DFT results

Compound; Case; Functional; Remark; Lower end of the estimated range of log10 of the oxidised W versus SiO2 uptake-rate ratio at 150 °C; Lower end of the estimated range of log10 of the oxidised W versus SiO2 uptake-rate ratio at 250 °C; Lower end of the estimated range of log10 of the oxidised W versus SiO2 uptake-rate ratio at 350 °C; log10 of the oxidized-W/SiO2 uptake rate ratio, upper limit, at 150 °C; log10 of the oxidized-W/SiO2 uptake rate ratio, upper limit, at 250 °C; log10 of the oxidized-W/SiO2 uptake rate ratio, upper limit, at 350 °C
WO3 (amorphous, OH: 4.1 nm⁻², W native oxide model) vs SiO2 (amorphous, OH: 4.1 nm⁻²); initial uptake of RuO4 with no inhibitor, precursor at 10 Pa; transition-state theory on HSE06-D3(BJ)//r2SCAN+rVV10 (no better than guessing on published processes); "r2SCAN+rVV10 missed its lab check on sticking probabilities; first steps on ideal surfaces, not a film's selectivity; one patch of a glass that a learned potential made; the limits are for a further step that takes 1 s or no time; the slab has a lower form; this approach missed its lab check on selectivity; uptake on oxidised W may be too low"; -7.3; -8.1; -8.7; 13.0; 12.8; 12.7